Simulation summary

Ba2Sr2P2O (I4/mmm, tetragonal), (100)-oriented surface, 4.8 Å thick by sX-LDA → electron affinity 1.69 eV
sodium holmium chloride Na3HoCl6 (P2_1/c, monoclinic), (010)-oriented surface, 7.2 Å thick by PBEsol → electron affinity 5.62 eV
ZrTiGe (P-62m), (10-10) surface, 18.3 Å film by mBEEF (remark: doubtful: it includes the strain energy of another functional's geometry) → surface energy 2.19 J/m²
Au2AgSn4 intermetallic (R-3m, rhombohedral), (10-11)-oriented surface, 7.8 Å thick by PBEsol (remark: doubtful: this method may have relaxed the cell to another structure than the given one) → density of states within about 0.2 eV of the Fermi level 0.442 states/eV per atom